{"compound": "one Co atom adsorbed on the Au(111) slab with an applied equibiaxial tensile strain of 3%", "method": "transition-state theory on PBEsol with r²SCAN+rVV10's prefactor", "remark": "not checked against measurements; the prefactor is assumed, and may be tenfold off", "exchange frequency per pathway with a surface atom at 25 °C [s⁻¹]": 1e+07, "exchange frequency per pathway with a surface atom at 100 °C [s⁻¹]": 1.3e+08, "exchange frequency per pathway with a surface atom at 250 °C [s⁻¹]": 2.4e+09, "exchange frequency per pathway with a surface atom at 400 °C [s⁻¹]": 1.2e+10}